{"formula": "Al₂Te₅", "sg": "Cmc2₁", "case": "under biaxial strain of +1% in the (001) plane", "xc": "r²SCAN+D3(BJ)", "remark": "without LO-TO splitting", "highest optical phonon frequency at Γ [cm-1]": 385}
{"formula": "CdPb₃Sn₂S₆", "sg": "Pm", "case": "under 1.5 GPa pressure", "xc": "SevenNet-0 (machine-learned potential)", "lowest Γ-point phonon frequency excluding acoustic modes (imaginary reported as negative) [cm-1]": 21.07}
{"formula": "MgGe₂S₂Se", "sg": "I4/mmm", "xc": "GGA-PBEsol", "hole eff. mass (directional harmonic avg.) [mₑ]": 0.086, "median of the optical transition energies [eV]": 2.180}
{"formula": "K3F2Br", "sg": "Immm", "xc": "r²SCAN", "computed E_g [eV]": 5.31}
{"formula": "CsNaPdH2", "sg": "I4mm", "case": "-1.5% biaxial strain in the (001) plane", "xc": "GGA-PBEsol", "energy difference ΔE with respect to the unstrained lattice [meV/atom]": 1.180, "mean in-plane normal stress in the tension-positive convention [GPa]": -0.596}
{"formula": "Rb₂ThAu₂S₄", "sg": "C2/m", "xc": "HSEsol", "computed smallest direct gap [eV]": 1.672}
{"formula": "CrGe₄", "sg": "Im3̄m", "xc": "HISS", "near-Fermi-level density of states (DOS, window half-width ≈ 0.2 eV) [states/eV per atom]": 0.356, "spin polarization P close to the Fermi level [%]": 41.22, "maximum local spin moment [Bohr magnetons]": 3.050}
{"formula": "ScNbO4", "sg": "Cmc21", "xc": "r²SCAN", "ρ [g/cc]": 4.408, "mean NN distance [Å]": 1.933, "cell parameter a [Å]": 3.689, "lattice parameter b [Å]": 15.84, "c lattice constant [Å]": 5.205, "average distance from the Sc site to its 9 nearest neighbors [Å]": 2.490}
{"formula": "Mg₂Zn₂STe₃", "sg": "Pmm2", "case": "[100] axis strained uniaxially by +1%", "xc": "HSEsol", "computed smallest direct gap [eV]": 2.027}
{"formula": "RhPdZnAl", "sg": "P4mm", "xc": "SOGGA", "elastic constant C13 [GPa]": 164.9, "elastic constant C33 [GPa]": 244.6, "elastic constant C44 [GPa]": 109.4, "ν_H": 0.335, "longitudinal wave velocity of the polycrystalline aggregate [km/s]": 5.549, "polycrystalline shear wave velocity [km/s]": 2.764}
{"formula": "strontium pyrotantalate", "sg": "C2/m", "xc": "MACE-MPA-0 (machine-learned potential)", "B_0 [GPa]": 75}
{"formula": "In3Al2GaSb6", "sg": "P31m", "xc": "sX-LDA", "computed E_g [eV]": 0.56}
{"formula": "Cd₃Zn₃SeTe₅", "sg": "P3m1", "case": "[0001] axis strained uniaxially by +2%", "xc": "r²SCAN", "energy difference ΔE with respect to the unstrained lattice [meV/atom]": 2.812, "uniaxial stress (tension positive) [GPa]": 1.468}
{"formula": "MgCd4SeS4", "sg": "I-4", "xc": "r²SCAN+D4", "remark": "doubtful: it includes the strain energy of another functional's geometry", "E_mix (ref. MgCd₄S₅ and MgCd₄Se₅, both I4̄) [meV/atom]": -2.485}
{"formula": "MgTeO₄", "sg": "I4̄", "xc": "revTPSS", "computed E_g [eV]": 3.24}
{"formula": "PbCd₂S₃", "sg": "Imm2", "xc": "HSE", "computed E_g [eV]": 2.53}